First-principles data

The (F(O)–H(i)) defect complex in theta-Al2O3 (C2/m, #12) (charge -1, spin 1/2, on the O site with 3 Al at a mean 1.83 Å, about C1 symmetry, nucleus: Al with 6 O at 1.79 to 2.03 Å, 3.24 Å from the atom with the most spin) was studied in PBEsol on HSE06 geometries (remark: this charge is never the stable one), where its e²qQ/h of ²⁷Al equals -7.14 MHz and its Voronoi atomic spin population ρ equals 0.013 electrons.